Computed values

## Li₃Ga₂AlO₆ in #12, (100) slab, film 12.9 angstroms in thickness
HSE06@PBE results
calculated minimum direct band gap: 3.901 eV

## InGaAlN₃ in #4, (100) slab, film 9.8 angstroms in thickness
HSE06@PBE results
calculated minimum direct band gap: 2.570 eV